Q: What does PET-OMAD-S (machine-learned potential) give for Al2NbC3 [Immm]?
A: The formation energy from the elements is 0.12 eV atom⁻¹.

Task: estimate the DFT (PBE) result for Cr2PdB [I-4].
Answer: formation energy from the elements -0.05 eV atom⁻¹

Q: What does r2SCAN meta-GGA give for WTa3Si2Ge2 [Pm]?
A: The formation energy from the elements is -0.10 eV atom⁻¹.

Q: What does PBE+D3(BJ) give for HgPBr [Cm]?
A: The formation energy from the elements is -0.07 eV atom⁻¹.

Task: estimate the PET-OMat-S (machine-learned potential) result for Ta3Ru8Al [R3m].
Answer: formation energy from the elements -0.01 eV atom⁻¹

Q: What does SevenNet-0 (machine-learned potential) give for Ru3NiSi4 [Pm]?
A: The formation energy from the elements is -0.62 eV atom⁻¹.

Task: estimate the revPBE result for ordered Sr0.5Ca0.5NbO3 [P4/mmm] (remark: doubtful: it includes the strain energy of another functional's geometry).
Answer: formation energy from the elements -2.83 eV atom⁻¹

Task: estimate the revPBE+D3(BJ) result for ordered RbGe0.5Sn0.5I0.5Br2.5 [Pmmm].
Answer: formation energy from the elements -1.35 eV atom⁻¹